DFT results

* Bi at the Σ5 (210)[001] symmetric tilt grain boundary in fcc Al, substituting on the most open Al site, one solute atom per 0.89 nm²: r2SCAN (remark: this method missed its lab check) E$_{seg}$ relative to a substitutional site in bulk Al (negative if bound) -1.40 eV